Simulation summary

At the RPBE at r2SCAN's lattice level, vanadium (V, which isn't a vacancy) on Si's site next to interstitial H in 4H-SiC (space group P63mc) (4H polytype, charge 0, Cs symmetry) shows a bond length H-C (at the defect) of 1.126 Å. At the RPBE at r2SCAN's lattice level, C on P's site next to interstitial H in zinc-blende InP (space group F-43m) (charge 0, C3v symmetry) shows a bond length H-C (at the defect, 64-site cell, one k-point) of 1.113 Å. At the HSE06 at r2SCAN's lattice level, H at an interstitial site paired with the vacancy (H_i–V_C) in cubic C (space group Fd-3m) (charge -1, C3v symmetry) shows a bond length H-C (at the defect) of 1.074 Å. According to PBEsol at r2SCAN's lattice, H at an interstitial site paired with a C atom occupying an O lattice site (H_i–C_O) in monoclinic ZrO2 (charge +1, at a 3-fold site of O, C1 symmetry) has a bond length H-C (at the defect) of 1.107 Å. At the HSE06 level, H at an interstitial site paired with a C atom occupying a S lattice site (H_i–C_S) in molybdenite (MoS2) (space group P63/mmc) (2H polytype, at the measured lattice, charge -1, C3v symmetry) shows a bond length H-C (at the defect) of 1.089 Å. At the HSE06 level, H at an interstitial site paired with a C atom occupying a B lattice site (H_i–C_B) in h-BN (space group P63/mmc) (at the measured lattice, charge 0, C3v symmetry) shows a bond length H-C (at the defect) of 1.086 Å.